Simulation summary

## bare anatase TiO2(101), reaction SiH2Cl2 → SiH2Cl* + Cl* (dissociative adsorption), 1.16 nm² cell
transition-state theory on HSE06-D3(BJ)//r2SCAN+rVV10 results
remark: r2SCAN+rVV10 missed its lab check on barriers; other bonds change too
log10 k for the surface reaction of the adsorbed reactant (k in s⁻¹, 100 °C): 8.8
log10 k for the surface reaction of the adsorbed reactant (k in s⁻¹, 200 °C): 9.6
log10 k for the surface reaction of the adsorbed reactant (k in s⁻¹, 300 °C): 10.1
log10 k for the surface reaction of the adsorbed reactant (k in s⁻¹, 400 °C): 10.4

## α-cristobalite SiO2(101) surface with 4.9 single silanol groups/nm², reaction Ge-O-H* + Sn(NMe2)4 → Ge-O-Sn(NMe2)3* + HNMe2 (next cycle's ligand exchange; following O-H* + GeCl4 → O-GeCl3* + HCl and then O-GeCl3* + H2O → O-GeCl2(OH)* + HCl and then O-GeCl2(OH)* + H2O → O-GeCl(OH)2* + HCl and then O-GeCl(OH)2* + H2O → O-Ge(OH)3* + HCl; the grafted Ge is bonded to one O of the surface), 1.63 nm² cell
transition-state theory on HSE06-D3(BJ)//r2SCAN+rVV10 results
remark: r2SCAN+rVV10 missed its lab check on barriers; a lower path may exist
log10 k for the surface reaction of the adsorbed reactant (k in s⁻¹, 100 °C): 6.9
log10 k for the surface reaction of the adsorbed reactant (k in s⁻¹, 200 °C): 8.1
log10 k for the surface reaction of the adsorbed reactant (k in s⁻¹, 300 °C): 8.9
log10 k for the surface reaction of the adsorbed reactant (k in s⁻¹, 400 °C): 9.5

## β-Si3N4(0001) with 6.0 × 10¹⁴ OH/cm² and 6.0 × 10¹⁴ NH/cm², etch step (*N)2(*NH)SiF + HF(g) → (*N)(*NH)SiF2 + *NH (HF breaking the Si-N back bond (to *N)), 1.50 nm² cell
transition-state theory on HSE06-D3(BJ)//r2SCAN+rVV10 results
remark: r2SCAN+rVV10 missed its lab check on barriers; a higher saddle may lie on the way; the saddle may be that of another motion; the surface is metastable, as it has a lower form
log₁₀ of the surface reaction rate constant k (s⁻¹) from the adsorbed state at 25 °C: -12.4
log₁₀ of the surface reaction rate constant k (s⁻¹) from the adsorbed state at 250 °C: -2.1
log₁₀ of the surface reaction rate constant k (s⁻¹) from the adsorbed state at 600 °C: 3.4

## chlorinated α-Al2O3(0001) bearing 5.1 nm⁻² terminal Cl and 5.1 nm⁻² bridging OH, reaction O-H* + BCl3 → O-BCl2* + HCl (first ligand exchange), 1.37 nm² cell
transition-state theory on r2SCAN+rVV10 results
remark: this method missed its lab check on barriers
log10 k for the surface reaction of the adsorbed reactant (k in s⁻¹, 300 °C): -2.2
log10 k for the surface reaction of the adsorbed reactant (k in s⁻¹, 400 °C): 0.1

## (001)-(2×1) surface of Ge, clean away from the reaction site, reaction CH3* + H* → CH4(g) (recombinative desorption) at neighbouring atoms of two dimers in one row (Ge-CH3 and Sn-H), 2.56 nm² cell
transition-state theory on r2SCAN+rVV10 results
remark: this method missed its lab check on barriers
lg(k/s⁻¹) at 300 °C: -7.6
lg(k/s⁻¹) at 400 °C: -4.5
lg(k/s⁻¹) at 500 °C: -2.2

## hydroxylated monoclinic-phase HfO2 (-111), OH site density 2.3 per nm² terminal plus 2.3 per nm² bridging, reaction O-H* + Mn(EtCp)2 → O-Mn(EtCp)* + EtCpH (first ligand exchange), 1.31 nm² cell
transition-state theory on rev-vdW-DF2//r2SCAN+rVV10 results
remark: r2SCAN+rVV10 missed its lab check on barriers; a lower path may exist; crowded by its periodic images
log10 k (s⁻¹) for barrier crossing from the adsorbed state, 100 °C: 8.3
log10 k (s⁻¹) for barrier crossing from the adsorbed state, 200 °C: 9.3
log10 k (s⁻¹) for barrier crossing from the adsorbed state, 300 °C: 10.0
log10 k (s⁻¹) for barrier crossing from the adsorbed state, 400 °C: 10.5

## hydroxylated bixbyite Y2O3(111), with 3.1 bridging OH per nm², reaction O-H* + WF6 → O-WF5* + HF (first ligand exchange), 1.94 nm² cell
transition-state theory on HSE06-D3(BJ)//r2SCAN+rVV10 results
remark: r2SCAN+rVV10 missed its lab check on barriers; a higher saddle may lie on the way; a more strongly bound state lies off this path; other bonds change too
log10 k (s⁻¹) for barrier crossing from the adsorbed state, 100 °C: -8.1
log10 k (s⁻¹) for barrier crossing from the adsorbed state, 200 °C: -3.7
log10 k (s⁻¹) for barrier crossing from the adsorbed state, 300 °C: -0.9
log10 k (s⁻¹) for barrier crossing from the adsorbed state, 400 °C: 1.1

## Ge(111), with one H on each top Ge atom, etch step (*Ge)SiCl3 + HF(g) + H2O(g) → *GeH + H2O(g) + SiCl3F(g) (HF breaking the last Si-Ge back bond, with H2O as the proton's relay), 1.25 nm² cell
transition-state theory on RPBE//r2SCAN+rVV10 results
remark: r2SCAN+rVV10 missed its lab check on barriers
log₁₀ of the surface reaction rate constant k (s⁻¹) from the adsorbed state at 25 °C: -17.9

## clean (110) facet of In0.5Ga0.5As, etch step *AsH2 + *AsH → *As + AsH3(g) (AsH3 forming from AsH2 and a neighbouring AsH; once the site has reacted with 3 HBr), 1.46 nm² cell
transition-state theory on HSE06-D3(BJ)//r2SCAN+rVV10 results
remark: not checked against measurements; a higher saddle may lie on the way; the alloy is an ordered stand-in; the initial surface may have a lower form
common logarithm of the barrier-crossing rate coefficient in s⁻¹ at 25 °C: -18.5
common logarithm of the barrier-crossing rate coefficient in s⁻¹ at 250 °C: -4.7
common logarithm of the barrier-crossing rate coefficient in s⁻¹ at 600 °C: 2.8

## Si(111), with one OH on each top Si atom, etch step (*Si)3Si(OH) + HCl(g) → (*Si)3SiCl + H2O(g) (HCl replacing OH), 1.15 nm² cell
transition-state theory on HSE06-D3(BJ)//r2SCAN+rVV10 with a ωB97M-V cluster correction results
remark: r2SCAN+rVV10 missed its lab check on barriers; a higher saddle may lie on the way; the saddle covers only a later part of the step
log₁₀ of the surface reaction rate constant k (s⁻¹) from the adsorbed state at 25 °C: 2.2
log₁₀ of the surface reaction rate constant k (s⁻¹) from the adsorbed state at 250 °C: 6.8
log₁₀ of the surface reaction rate constant k (s⁻¹) from the adsorbed state at 600 °C: 9.2

## otherwise adsorbate-free Si(001) 2×1 surface with one P atom in the subsurface directly under the adsorption site, reaction SiH2Cl* → SiH2* + Cl* (decomposition of an adsorbed fragment; the group's Cl moves to a surface Si atom that is three or more bonds from its site, and its Si atom bonds to a surface Si atom that is two bonds from its site) at the two atoms of one dimer (Si-SiH2Cl and Si-Cl), 2.36 nm² cell
transition-state theory on HSE06-D3(BJ)//r2SCAN+rVV10 results
remark: r2SCAN+rVV10 missed its lab check on barriers; the reference surface relaxed to a lower form
log10(k/s⁻¹) from the start of the reaction path at 400 °C: 10.2
log10(k/s⁻¹) from the start of the reaction path at 600 °C: 10.6
log10(k/s⁻¹) from the start of the reaction path at 800 °C: 10.9
log10(k/s⁻¹) from the start of the reaction path at 1000 °C: 11.0

## beta-ZrF4 (-111), ligand transfer F* + AlCl2(CH3) → Cl* + AlFCl(CH3), which hands Cl to a top Zr atom (originally bonded to 6 F), 1.80 nm² cell
transition-state theory on r2SCAN+rVV10 results
remark: this method missed its lab check on barriers; a higher saddle may lie on the way; the products lie above the transition state
log10 k (k in s⁻¹) at 150 °C, starting from the adsorbed state: 5.4
log10 k (k in s⁻¹) at 250 °C, starting from the adsorbed state: 6.9
log10 k (k in s⁻¹) at 350 °C, starting from the adsorbed state: 7.9

## amorphous Si2N2O with 1.7 NH2, 3.4 OH and 3.4 NH per nm², etch step (*NH)2(*O)Si(OH) + H2O(g) + H2O(g) → (*NH)2Si(OH)2 + *OH + H2O(g) (H2O breaking the Si-O back bond, with a second H2O as the proton's relay), at the Si that starts bonded to O at 1.62, O at 1.66, N at 1.70 and N at 1.73 Å, whose 1.66 Å bond breaks, 1.18 nm² cell
transition-state theory on r2SCAN+rVV10 results
remark: this method missed its lab check on barriers; its edge-sharing tetrahedra may be unusually reactive; one patch of a glass that a learned potential made; one site of one small amorphous model; the surface is metastable, as it has a lower form
log₁₀ of the surface reaction rate constant k (s⁻¹) from the adsorbed state at 25 °C: -25.1
log₁₀ of the surface reaction rate constant k (s⁻¹) from the adsorbed state at 250 °C: -9.3
log₁₀ of the surface reaction rate constant k (s⁻¹) from the adsorbed state at 600 °C: -1.0

## H-covered InN(000-1), reaction Ga(C2H5)3(g) + H* → Ga(C2H5)2* + C2H6(g) (exchange with a surface group; the molecule's C atom bonds to the surface group's H atom, and the rest of the molecule stays on the surface) at a surface N atom, H on three top atoms in four, 1.30 nm² cell
transition-state theory on HSE06-D3(BJ)//r2SCAN+rVV10 results
remark: not checked against measurements
log10 k (s⁻¹) for barrier crossing from the adsorbed state, 400 °C: 2.6
log10 k (s⁻¹) for barrier crossing from the adsorbed state, 550 °C: 4.6
log10 k (s⁻¹) for barrier crossing from the adsorbed state, 700 °C: 5.9

## OH-covered bixbyite In2O3(111), bridging OH site density 3.4 per nm², reaction O-H* + O-GaEt2* → (O)2GaEt* + C2H6 (later ligand exchange; following O-H* + GaEt3 → O-GaEt2* + C2H6; the grafted Ga is bonded to one O and one OH of the surface), 1.78 nm² cell
transition-state theory on rev-vdW-DF2//r2SCAN+rVV10 results
remark: r2SCAN+rVV10 missed its lab check on barriers; a lower path may exist
lg(k/s⁻¹) at 100 °C: -7.2
lg(k/s⁻¹) at 200 °C: -2.8
lg(k/s⁻¹) at 300 °C: 0.1
lg(k/s⁻¹) at 400 °C: 2.1

## 4H-SiC(0001), with one OH on each top Si atom, reaction O-H* + Ti(NMe2)4 → O-Ti(NMe2)3* + HNMe2 (first ligand exchange), 0.98 nm² cell
transition-state theory on rev-vdW-DF2//r2SCAN+rVV10 results
remark: r2SCAN+rVV10 missed its lab check on barriers; on the hexagonally stacked one of this polytype's two terraces
log10 k (s⁻¹) for barrier crossing from the adsorbed state, 100 °C: 11.2
log10 k (s⁻¹) for barrier crossing from the adsorbed state, 200 °C: 11.4
log10 k (s⁻¹) for barrier crossing from the adsorbed state, 300 °C: 11.6
log10 k (s⁻¹) for barrier crossing from the adsorbed state, 400 °C: 11.7